First-principles data

Dy2Se3 (dysprosium(III) selenide) in Pnma, no. 62 by HSE06+D3 (remark: 4f levels left out) => calculated E_g (direct) 0.78 eV, calculated band gap including spin-orbit coupling 0.70 eV
Sr5CaO6(1 3 1) in C2/m, no. 12 by r2SCAN (remark: on (131), next to O and Sr) => H2 dissociated-state energy with the fragments next to each other (r2SCAN meta-GGA) -0.10 eV